DFT results

RbKMnF<sub>6</sub> (F-43m), neutral V<sub>Rb</sub>, calculated in a cell of 36 atoms; r2SCAN; calculated widest gap near the Fermi level 3.386 eV; calculated gap between filled and empty levels 0.000 eV
AcCd<sub>2</sub>BiO<sub>6</sub> (R3), Cl<sub>O</sub> (site 1 of 2), 1 of 18 replaced; DD-RSH-CAM; calculated widest gap near the Fermi level 1.653 eV; calculated gap between filled and empty levels 1.330 eV; net spin moment of the cell 1 μB; largest spin moment on one atom 0.251 μB